First-principles data

Cu2ZnTiS4 (I-42m), temperature: 300 by Boltzmann equation in PET-MAD, on a structure that the potential relaxed and DFT didn't -> mean lattice thermal conductivity at 300 K by the Boltzmann equation in a learned potential 4.79 W/(m K), lattice thermal conductivity in its best direction at 300 K by the Boltzmann equation in a learned potential 4.83 W/(m K), lattice thermal conductivity in its worst direction at 300 K by the Boltzmann equation in a learned potential 4.72 W/(m K), ratio of the best direction's lattice thermal conductivity to the worst's at 300 K by the Boltzmann equation in a learned potential 1.02, mean lattice thermal conductivity with one isotope of each element at 300 K by the Boltzmann equation in a learned potential 4.84 W/(m K), mean width of the phonons, as a share of their frequency, at 300 K by the Boltzmann equation in a learned potential 2.6 %